Calculated properties

r2SCAN predicts that In₅Sr (space group P6/mmm) has an electric field gradient (EFG) V_zz at strontium nuclei of -0.80 ×10²¹ V/m², a η_Q(Sr) of 0.00, a magnitude of C_Q(Sr) of 5.91 MHz and a frequency of the uppermost Sr NQR line of 0.985 MHz.
r2SCAN predicts that BaMgSn (space group P4/nmm) has an electric field gradient (EFG) V_zz at barium nuclei of 4.53 ×10²¹ V/m², a η_Q(Ba) of 0.00, a magnitude of C_Q(Ba) of 25.9 MHz, a frequency of the uppermost Ba NQR line of 12.9 MHz, an electric field gradient (EFG) V_zz at magnesium nuclei of -0.19 ×10²¹ V/m² and a η_Q(Mg) of 0.00.
r2SCAN gives IrPd2Bi4 (space group C2/m) an electric field gradient (EFG) V_zz at palladium nuclei of -4.15 ×10²¹ V/m², a η_Q(Pd) of 0.54, a magnitude of C_Q(Pd) of 66.2 MHz and a frequency of the uppermost Pd NQR line of 18.9 MHz.
r2SCAN predicts that PdZnAl4 (space group I41/amd) has an electric field gradient (EFG) V_zz at palladium nuclei of -0.59 ×10²¹ V/m², a η_Q(Pd) of 0.00, a magnitude of C_Q(Pd) of 9.36 MHz, a frequency of the uppermost Pd NQR line of 2.81 MHz, an electric field gradient (EFG) V_zz at zinc nuclei of 0.27 ×10²¹ V/m² and a η_Q(Zn) of 0.00.
r²SCAN+rVV10 gives As₂CsCu₂K₃ (space group Pm) an electric field gradient (EFG) V_zz at cesium nuclei of -8.24 ×10²¹ V/m², a η_Q(Cs) of 0.23, a magnitude of C_Q(Cs) of 0.683 MHz, a frequency of the uppermost Cs NQR line of 0.146 MHz, an electric field gradient (EFG) V_zz at copper nuclei of -9.20 ×10²¹ V/m² and a η_Q(Cu) of 0.01.
r2SCAN gives InLuPt (space group P6̄2m) an electric field gradient (EFG) V_zz at lutetium nuclei of 8.83 ×10²¹ V/m², a η_Q(Lu) of 0.28, a magnitude of C_Q(Lu) of 745 MHz, a frequency of the uppermost Lu NQR line of 158 MHz, an electric field gradient (EFG) V_zz at indium nuclei of 5.10 ×10²¹ V/m² and a η_Q(In) of 0.57.
r²SCAN+rVV10 predicts that Br₇Cs₂RbTl₂ (space group I4/mmm) has an electric field gradient (EFG) V_zz at cesium nuclei of -2.48 ×10²¹ V/m², a η_Q(Cs) of 0.00, a magnitude of C_Q(Cs) of 0.206 MHz, a frequency of the uppermost Cs NQR line of 0.044 MHz, an electric field gradient (EFG) V_zz at rubidium nuclei of 0.65 ×10²¹ V/m² and a η_Q(Rb) of 0.00.
r2SCAN gives RhTe (space group P2₁/c) an electric field gradient (EFG) V_zz at rhodium nuclei of 2.12 ×10²¹ V/m², a η_Q(Rh) of 0.60, an electric field gradient (EFG) V_zz at tellurium nuclei of 13.7 ×10²¹ V/m² and a η_Q(Te) of 0.20.
r²SCAN+U predicts that CaO₁₂Pu₃Tl₄ (space group Im3̄m) has an electric field gradient (EFG) V_zz at thallium nuclei of 5.99 ×10²¹ V/m², a η_Q(Tl) of 0.04, an electric field gradient (EFG) V_zz at calcium nuclei of -0.035 ×10²¹ V/m², a η_Q(Ca) of 0.00, a magnitude of C_Q(Ca) of 0.034 MHz and a frequency of the uppermost Ca NQR line of 0.007 MHz.
r²SCAN+rVV10 predicts that SnS2O6F2 (space group P21/c) has an electric field gradient (EFG) V_zz at tin nuclei of -10.7 ×10²¹ V/m² and a η_Q(Sn) of 0.34.
r²SCAN+rVV10 gives NpPu₂Rb₂Se₆ (space group C2/m) an electric field gradient (EFG) V_zz at rubidium nuclei of -4.05 ×10²¹ V/m², a η_Q(Rb) of 0.06, a magnitude of C_Q(Rb) of 13.1 MHz and a frequency of the uppermost Rb NQR line of 6.54 MHz.
r²SCAN+rVV10 gives SeTe₅Y₆ (space group C2/m) an electric field gradient (EFG) V_zz at selenium nuclei of 0.96 ×10²¹ V/m² and a η_Q(Se) of 0.27.
r2SCAN predicts that Al₆Ni₅Zn (space group Cmmm) has an electric field gradient (EFG) V_zz at zinc nuclei of -0.19 ×10²¹ V/m², a η_Q(Zn) of 0.33, a magnitude of C_Q(Zn) of 0.551 MHz and a frequency of the uppermost Zn NQR line of 0.162 MHz.
r2SCAN predicts that Zr10Ga3Sb3 (space group P-62m) has an electric field gradient (EFG) V_zz at gallium nuclei of 6.10 ×10²¹ V/m², a η_Q(Ga) of 0.73, a magnitude of C_Q(Ga) of 25.2 MHz, a frequency of the uppermost Ga NQR line of 13.7 MHz, an electric field gradient (EFG) V_zz at antimony nuclei of 10.0 ×10²¹ V/m² and a η_Q(Sb) of 0.87.
r2SCAN gives Nb₅Ru₆Zn (space group Cmmm) an electric field gradient (EFG) V_zz at zinc nuclei of 0.27 ×10²¹ V/m², a η_Q(Zn) of 0.64, a magnitude of C_Q(Zn) of 0.800 MHz and a frequency of the uppermost Zn NQR line of 0.225 MHz.
r²SCAN+rVV10 gives Br₆Hg₂LiRb (space group P1) an electric field gradient (EFG) V_zz at rubidium nuclei of 2.47 ×10²¹ V/m², a η_Q(Rb) of 0.61, a magnitude of C_Q(Rb) of 7.99 MHz, a frequency of the uppermost Rb NQR line of 4.24 MHz, an electric field gradient (EFG) V_zz at lithium nuclei of 0.068 ×10²¹ V/m² and a η_Q(Li) of 0.52.
r2SCAN gives InNa₂O₁₂ScSi₄ (space group C2) an electric field gradient (EFG) V_zz at scandium nuclei of 1.16 ×10²¹ V/m², a η_Q(Sc) of 0.26, a magnitude of C_Q(Sc) of 6.17 MHz, a frequency of the uppermost Sc NQR line of 1.31 MHz, an electric field gradient (EFG) V_zz at indium nuclei of 2.00 ×10²¹ V/m² and a η_Q(In) of 0.57.
r2SCAN gives Cu8Ag (space group Immm) an electric field gradient (EFG) V_zz at silver nuclei of 2.55 ×10²¹ V/m² and a η_Q(Ag) of 0.22.
r2SCAN gives CFeMgRh₂ (space group P4/mmm) an electric field gradient (EFG) V_zz at rhodium nuclei of 2.66 ×10²¹ V/m², a η_Q(Rh) of 0.67, an electric field gradient (EFG) V_zz at carbon nuclei of -0.70 ×10²¹ V/m² and a η_Q(C) of 0.00.
r2SCAN gives AgPt₃Ti₈ (space group P4/mmm) an electric field gradient (EFG) V_zz at silver nuclei of -8.11 ×10²¹ V/m² and a η_Q(Ag) of 0.00.
r2SCAN predicts that Ca₃In₃PdSn₂ (space group P6̄2m) has an electric field gradient (EFG) V_zz at tin nuclei of -22.2 ×10²¹ V/m² and a η_Q(Sn) of 0.00.
r2SCAN gives O₃SiSr (space group Pna2₁) an electric field gradient (EFG) V_zz at strontium nuclei of -4.03 ×10²¹ V/m², a η_Q(Sr) of 0.50, a magnitude of C_Q(Sr) of 29.7 MHz, a frequency of the uppermost Sr NQR line of 4.86 MHz, an electric field gradient (EFG) V_zz at silicon nuclei of 3.44 ×10²¹ V/m² and a η_Q(Si) of 0.65.
r2SCAN predicts that AgMnO₈Se₂ (space group P1̄) has an electric field gradient (EFG) V_zz at silver nuclei of 4.25 ×10²¹ V/m², a η_Q(Ag) of 0.53, an electric field gradient (EFG) V_zz at manganese nuclei of -4.94 ×10²¹ V/m², a η_Q(Mn) of 0.13, a magnitude of C_Q(Mn) of 39.4 MHz and a frequency of the uppermost Mn NQR line of 11.8 MHz.
r2SCAN gives AlCuGaTa (space group Pmmm) an electric field gradient (EFG) V_zz at aluminum nuclei of 3.21 ×10²¹ V/m², a η_Q(Al) of 0.47, a magnitude of C_Q(Al) of 11.4 MHz and a frequency of the uppermost Al NQR line of 3.28 MHz.